Within HSE06, CaRu2GeP in I4mm is found to have a volume of 16.8 A^3/atom.

Within HSE06, TiPdZn2 in Pmmn is found to have a DOS near E_F (about ±0.2 eV) of 0.282 states/eV per atom.

Cu2GaAlSe4 in I-4 was studied in PET-OMAD-S+D3(BJ) (machine-learned potential), where its volume equals 20.7 A^3/atom.

BiN2F5 in Immm was studied in PBEsol+D3 (remark: doubtful: it relaxed to a cell whose proportions differ from the given one's by over 8%), where its volume equals 15.5 A^3/atom.

VMoIrAu in Pmmm was studied in HSE06, where its wavenumber of the lowest-lying optical phonon at the Brillouin zone centre (negative if imaginary) equals 67.73 1/cm.

MgCuP in P4/nmm was studied in rMS-RPBEl, where its volume equals 15.1 A^3/atom.

Within PBEsol, NbCo2Zn in Fm-3m (under biaxial strain of +2.4% in the (001) plane) is found to have a magnetic moment per atom of 0.19 μB/atom.

Within HSE12s, HfPtNi2 in P4/mmm (remark: without LO-TO splitting) is found to have a highest-frequency Γ mode without LO–TO splitting of 230 1/cm.

Within r2SCAN, Cd3TiRh4 in P4/mmm is found to have a ρ_calc of 10.49 g/cc, a mean nearest-neighbour distance of 2.713 angstrom, a lattice parameter a of 4.424 angstrom, a unit-cell parameter c of 6.444 angstrom and an average nearest-neighbor distance at the 8-coordinate Cd site of 2.754 angstrom.

Within r2SCAN, La2Ru4ZnSi3 in P-4m2 is found to have a volume of 17.7 A^3/atom.

Within r2SCAN, Ir2P2TeS in P21 is found to have a volume of 17.0 A^3/atom.

Within LDA, SrMgPdGe2 in I-4m2 (+3% shear strain between [100] and [001]) is found to have a calculated electronic band gap of 0.00 eV.